Simulation summary

According to r2SCAN+rVV10, the surface of monoclinic P21/c HfO$_2$ cut parallel to the (100) plane (with water at a chemical potential of -1.5 eV from a free molecule's energy at 0 K, lowest termination found) (remark: this method missed its lab check) has a surface energy of 1.68 J/m².

At the r2SCAN+rVV10 level, the (001) surface of non-polar orthorhombic (Pbcn) ZrO2 (bare, lowest termination found) (remark: not checked against measurements; the Pbcn crystal isn't quite a minimum) shows a surface energy of 1.90 J/m².

According to r2SCAN+rVV10, the (110) surface of polar orthorhombic (Pca21) Hf0.5Zr0.5O2 (polar axis c, with water at a chemical potential of -1.0 eV from a free molecule's energy at 0 K, lowest termination found) (remark: this method missed its lab check) has a surface energy of 0.99 J/m².